Computed values

With r²SCAN+rVV10, we obtain for AgAl3Au5Zr3 in Imm2 an electronic DOS in a window of about ±0.4 eV centered on the Fermi energy of 0.319 states/eV per atom.
With HISS, we obtain for Nb4NiPd3Ta4 in I4mm an electronic DOS in a window of about ±0.4 eV centered on the Fermi energy of 0.606 states/eV per atom and a mixing energy relative to TaNbPd and TaNbNi in the P4/nmm structure of 12.11 meV/atom.
Calculations on PtNi3 in R-3m with LDA (VWN) yield an electronic DOS in a window of about ±0.4 eV centered on the Fermi energy of 1.620 states/eV per atom, a spin polarization P close to the Fermi level of -45.20 % and a max. atomic spin moment ms of 0.636 μB.
With DFT (LDA), we obtain for As2BeP2Pb2Zn in P1 an electronic DOS in a window of about ±0.4 eV centered on the Fermi energy of 0.091 states/eV per atom.